Simulation summary

At the DFT (PBEsol) level, a Co4Pd(10-11) slab (R-3m) (6.6 Å film) shows a magnetic moment per atom of 1.5 μB/atom.

At the SCAN+rVV10 level, substitutional S on the N site (site 7 of 8) in YScN2 (Pmm2) (1 in 16) shows a calculated widest band gap in the vicinity of the Fermi level of 0.339 eV and a calculated HOMO-LUMO energy gap ΔEHL of 0.000 eV.

According to r2SCAN+SOC, Mg5PbNb2Ir8 (Fmm2) (close pair) (remark: doubtful: the average over energy may be far from the value at the Fermi level itself, and can even change the other way) has a D(E) averaged from about 0.4 eV below to about 0.4 eV above EF of 0.329 states/eV per atom.

At the BLYP level, a neutral Ga monovacancy in MgRhGa (P31m) (27-atom cell, from the pure elements) (remark: doubtful: it includes the strain energy of another functional's geometry) shows an E_form of 0.6 eV.